First-principles data

Calculations on the (010) PtNi2Al3 surface (Cmmm) (12.3 Å thin film) with DFT-PBEsol yield a density of states within about 0.2 eV of the Fermi level of 0.395 states/eV per atom.

Calculations on the (11-20) In2PSb surface (R-3m) (6.0 Å thin film) with DFT-r2SCAN yield a computed band gap of 0.00 eV.

With DFT-PBE, we obtain for a 2D form of indium monosulfide an electron affinity of 4.65 eV.

Calculations on NiAgCu2 (P-3m1) with EAM (force field) (remark: without LO-TO splitting) yield a top optical phonon of 263 cm-1.

Calculations on chalcopyrite BeSiN2 (I-42d) with DFT-HSE06 yield a computed smallest direct gap of 4.836 eV.

With PBE+D3, we obtain for the (110) surface of zinc-blende CdTe (F-43m) (6.9 Å film) an electron affinity of 3.67 eV. Experimentally, CdTe (F-43m) has an electron affinity of 4.5 eV (300 K).

With DFT-r2SCAN, we obtain for the (001) scheelite strontium tungstate surface (8.9 Å thin film) an electron affinity of 2.74 eV.

With DFT-PBE, we obtain for Ge substituting for Bi (site 3 of 3) in Bi3AlO6 (R3) (1 in 9) a net spin moment of the cell of 1 μB and a largest spin moment on one atom of 0.277 μB.

Calculations on a neutral Ga-on-S antisite in Ga4Se3S (P3m1) (32-atom cell) with PBE+D3(BJ) yield a mean outward shift of the defect site's first shell of neighbours of 0.049 Å and a largest shift of a host atom of 0.121 Å.

With revTPSS, we obtain for the (11-20) surface of Li4SSe (R-3m) (4.2 Å film) an ionization energy of 5.23 eV.

With PBE+D3(BJ), we obtain for a 2D form of CaCdI4 (P2/m) (4L) a cleavage energy of 0.22 J/m2.

Calculations on RhCu2Ag (P2/m) with revTPSS (remark: doubtful: it includes the strain energy of another functional's geometry) yield an energy of formation of 0.17 eV/atom.

Calculations on a sheet of MoSeTe (Cm) (1 layer) with rev-vdW-DF2 yield a mean distance to the nearest neighbour of 2.610 Å, a height between the outermost atoms of 3.495 Å and a lattice constant a of 3.421 Å.

Calculations on a sheet of FePS3 with DFT (LDA) yield a computed widest gap near the Fermi level of 0.206 eV and a computed gap between filled and empty levels of 0.206 eV.

With DFT-PBEsol, we obtain for a substitutional selenium impurity at the tellurium site (Se_Te) in Hg2STe (R3m) (1 out of 7) (remark: doubtful) a density of states within about 0.4 eV of the Fermi level of 0.084 states/eV per atom.

Calculations on the (010) surface of Pd7Se2 (P21/c) (10.7 Å film) with DFT (LDA) yield a computed band gap of 0.00 eV.